DFT results

## V_P-F complex near the interface of Al2O3 on In-terminated InP(001), 2.0 Å from interface 1 into the InP, whose upper (001) face is cation-terminated and abuts Al2O3
DFT-HSE06 results
remark: one site in one model; this method missed its lab check
isotropic In-115 hyperfine coupling of the atom with the most spin (charge state -1): 3666.4 MHz

## In_As near the HfO2/In-terminated InAs(001) interface, 1.1 Å into the InAs from interface 2, the lower cation-terminated (001) face of InAs against HfO2, at a site bonded to 4 In
DFT-HSE06 results
remark: one site in one model; its depth differs with its charge; this method missed its lab check
isotropic In-115 hyperfine coupling of the atom with the most spin (charge state +1): -73.6 MHz